Calculated properties

We ran r2SCAN meta-GGA on SnTi (P6/mmm) and found that its V/N is 22.7 Å³ per atom. We ran r2SCAN+rVV10 on In₂PdMg₂ (P4/mmm) and found that its ΔEf is -0.35 eV/atom. We ran r2SCAN meta-GGA on BiSmRa₂O₆ (Fm-3m) and found that its ΔEf is -2.57 eV/atom. We ran r2SCAN meta-GGA on CdBaAsH (P3m1) and found that its calculated Kane energy parameter of the lowest vertical band-to-band transition is 9.04 eV and its calculated blueshift of the optical absorption onset from the electronic band gap is 0.02 eV. When demicheleite-(I) (BiSI) (Pnma) is calculated with r2SCAN+rVV10, the wavenumber of the softest optical phonon is 21 cm-1 and the highest zone-centre vibrational frequency including the LO shift is 315 cm-1. We ran r2SCAN meta-GGA on PbAs (Fm-3m) and found that its ΔEf is 0.01 eV/atom. We ran HSE06 hybrid DFT on CsLi2AcF6 (Fm-3m) and found that its calculated lowest direct bandgap is 7.61 eV and its calculated fundamental gap including spin–orbit effects is 7.33 eV. When LaCdSbO (P4/nmm) is calculated with r2SCAN meta-GGA, the magnetic moment is 0.00 Bohr magnetons per atom.